DFT results

We ran r2SCAN on r2SCAN+rVV10 geometries on a Cl atom (in Cl3Ti; bonded to Ti, and to La of the surface; accepting 2 H bonds from O; one of 2 alike) of the adsorbed product of the step O-H* + TiCl4 → O-TiCl3* + HCl on hydroxylated h-La2O3(0001) with 10.0 OH nm⁻² (θ = 0.83 nm⁻²) (remark: one of several forms of this termination; the surface is metastable, as it has a lower form; the product may have lower forms) and found that its Bader charge of Cl (ground state) is -0.70 e and its range of the initial-state Cl 2p3/2 shifts over the like atoms (highest less lowest) is 0.17 eV.

When a Cl atom (bonded to Ta; Cl-Ta 2.37 Å) of intact adsorbed TaCl5 on bare (111)-oriented aluminum surface (θ = 0.91 nm⁻²) is calculated with r2SCAN on r2SCAN+rVV10 geometries (remark: a charge-transfer final state, so the main line may lie higher), the Bader charge of Cl (with the core hole, counting its charge) is 0.01 e and the adsorbate's gain of Bader electrons with the core hole (which overstates the charge transfer) is 1.07.

When a Cl atom (in Cl3Si; bonded to Si; Cl-Si 2.01 Å; one of 2 alike) of reacted SiCl4 (split into Cl3Si (on O) and Cl (on In)) on bare bixbyite In2O3(111) (coverage 0.56 per nm²) is calculated with r2SCAN on r2SCAN+rVV10 geometries (remark: other products may be lower), the Bader charge of Cl (ground state) is -0.72 e, the Bader charge of Cl (with the core hole, counting its charge) is 0.05 e, the adsorbate's gain of Bader electrons with the core hole (which overstates the charge transfer) is 0.13 and the range of the initial-state Cl 2p3/2 shifts over the like atoms (highest less lowest) is 0.06 eV.

We ran r2SCAN on r2SCAN+rVV10 geometries on a Cl atom (in Cl3Nb; bonded to Nb, and to Si of the surface; Cl-Nb 2.54 Å, Cl-surface Si 2.28 Å) of reacted NbCl5 (split into Cl3Nb (on Ni and Si), Cl (on Si) and Cl (on Ni and Si)) on clean NiSi(010) (Pnma setting, b the shortest axis) (θ = 0.89 nm⁻²) (remark: the thin slab distorts; the surface is metastable, as it has a lower form; other products may be lower) and found that its Bader charge of Cl (ground state) is -0.68 e, its Bader charge of Cl (with the core hole, counting its charge) is -0.09 e and its adsorbate's gain of Bader electrons with the core hole (which overstates the charge transfer) is 0.64.

We ran r2SCAN on r2SCAN+rVV10 geometries on a Cl atom (bonded to Al; accepting 3 H bonds from N; one of 2 alike) of intact adsorbed AlCl3 on AlN(10-10) fully covered with Al-NH2 and N-H groups (one NH2 per top Al, one H per top N) (θ = 1.08 nm⁻²) and found that its Bader charge of Cl (ground state) is -0.81 e, its Bader charge of Cl (with the core hole, counting its charge) is -0.02 e, its adsorbate's gain of Bader electrons with the core hole (which overstates the charge transfer) is 0.16 and its range of the initial-state Cl 2p3/2 shifts over the like atoms (highest less lowest) is 0.17 eV.

When a Cl atom (bonded to Cl) of intact adsorbed Cl2 on hydroxylated monoclinic HfO2(001), with 7.6 bridging OH per nm² (coverage 0.95 per nm²) is calculated with r2SCAN on r2SCAN+rVV10 geometries (remark: less sure, as electrons probably drifted into a level that the hole pulls down), the Bader charge of Cl (with the core hole, counting its charge) is 0.32 e and the adsorbate's gain of Bader electrons with the core hole (which overstates the charge transfer) is 0.46.

When Cl trapped at a vacancy of N in NbN (space group P-6m2) (Cl next to 6 Nb and 8 N) is calculated with r2SCAN meta-GGA, the Bader charge of Cl is -0.95 e and the Bader volume of Cl is 13.2 Å³.

When a Cl atom (in Cl2Hf; bonded to Hf, and to Ta of the surface; one of 2 alike) of reacted HfCl4 (split into Cl2Hf (on Ta) and 2 × Cl (on Ta)) on bare θ-TaN(0001), ending in Ta (θ = 1.12 nm⁻²) is calculated with r2SCAN on r2SCAN+rVV10 geometries (remark: the surface is metastable, as it has a lower form; other products may be lower), the Bader charge of Cl (ground state) is -0.70 e, the Bader charge of Cl (with the core hole, counting its charge) is -0.08 e, the adsorbate's gain of Bader electrons with the core hole (which overstates the charge transfer) is 0.69 and the range of the initial-state Cl 2p3/2 shifts over the like atoms (highest less lowest) is 0.09 eV.

When a Cl atom (in Cl4W; bonded to W, and to 2 W of the surface) of reacted WCl6 (split into Cl4W (on W) and 2 × Cl (on W)) on bare (110)-oriented tungsten surface (θ = 0.88 nm⁻²) is calculated with r2SCAN on r2SCAN+rVV10 geometries (remark: other products may be lower), the Bader charge of Cl (ground state) is -0.62 e, the Bader charge of Cl (with the core hole, counting its charge) is -0.10 e and the adsorbate's gain of Bader electrons with the core hole (which overstates the charge transfer) is 0.64.

When a Cl atom (bonded to Ga, and to Ti of the surface) of intact adsorbed GaCl3 on pristine TiN(100) (θ = 0.86 nm⁻²) is calculated with r2SCAN on r2SCAN+rVV10 geometries (remark: partly dissociated, with a bond stretched by over 18%; at best metastable, as a reacted form is lower), the Bader charge of Cl (ground state) is -0.66 e, the Bader charge of Cl (with the core hole, counting its charge) is -0.02 e and the adsorbate's gain of Bader electrons with the core hole (which overstates the charge transfer) is 0.47.

We ran r2SCAN meta-GGA on Cl interstitial migration in dimolybdenum carbide (space group Pbcn) (highest TS for 3D diffusion, Cl coordination: 4 Mo + 3 C, off-lattice host C) and found that its Bader charge of Cl is -0.75 e and its Bader volume of Cl is 13.6 Å³.

When a Cl atom (bonded to Al; accepting an H bond from N, accepting 2 H bonds from O) of intact adsorbed AlMe2Cl on Si3N4(0001) (β phase, OH: 6.0 nm⁻², NH: 6.0 nm⁻²) (θ = 0.67 nm⁻²) is calculated with r2SCAN on r2SCAN+rVV10 geometries (remark: the surface is metastable, as it has a lower form; a bond of the surface opens), the Bader charge of Cl (ground state) is -0.82 e, the Bader charge of Cl (with the core hole, counting its charge) is -0.01 e and the adsorbate's gain of Bader electrons with the core hole (which overstates the charge transfer) is 0.11.

We ran r2SCAN meta-GGA on a single Cl atom inserted into amorphous Ir45Ta55 (one supercell, lowest-energy site, Ta at 2.41, 2.43, 2.44, 2.55 and 2.67 Å) (remark: a most stable site has a host atom moved to another place, and a lower one may have been missed; a learned potential made the glass) and found that its Bader charge of Cl is -0.87 e, its rough partial volume of Cl is 18.8 Å³ and its largest displacement of a host atom (one of Ir) is 2.44 Å.

We ran r2SCAN on r2SCAN+rVV10 geometries on a Cl atom (bonded to Mo, and to 2 Zn of the surface) of intact adsorbed MoO2Cl2 on wurtzite ZnO(10-10) bearing 11.9 F per nm² after fluorination (θ = 0.75 nm⁻²) (remark: the surface is metastable, as it has a lower form; partly dissociated, with a bond stretched by over 18%; at best metastable, as a reacted form is lower; a bond of the surface opens) and found that its Bader charge of Cl (ground state) is -0.62 e, its Bader charge of Cl (with the core hole, counting its charge) is 0.04 e and its adsorbate's gain of Bader electrons with the core hole (which overstates the charge transfer) is 0.27.

We ran r2SCAN on r2SCAN+rVV10 geometries on a Cl atom (in Cl4W; bonded to W, and to 2 Co of the surface; Cl-W 2.43 Å, Cl-surface Co 2.49 to 2.55 Å) of reacted WCl6 (split into Cl4W (on Co) and 2 × Cl (on Co)) on bare (0001)-oriented cobalt surface (θ = 1.19 nm⁻²) (remark: other products may be lower) and found that its Bader charge of Cl (ground state) is -0.56 e, its Bader charge of Cl (with the core hole, counting its charge) is -0.05 e and its adsorbate's gain of Bader electrons with the core hole (which overstates the charge transfer) is 0.73.

We ran r2SCAN on r2SCAN+rVV10 geometries on a Cl atom (in Cl3Ti; bonded to Ti, and to Zr of the surface; Cl-Ti 2.38 Å, Cl-surface Zr 2.76 Å) of the adsorbed product of the step O-H* + TiCl4 → O-TiCl3* + HCl on hydroxyl-covered monoclinic ZrO2(-111) with a bridging OH density of 4.5 × 10¹⁴ cm⁻² (θ = 0.75 nm⁻²) (remark: the product may have lower forms) and found that its Bader charge of Cl (ground state) is -0.67 e, its Bader charge of Cl (with the core hole, counting its charge) is 0.03 e and its adsorbate's gain of Bader electrons with the core hole (which overstates the charge transfer) is 0.24.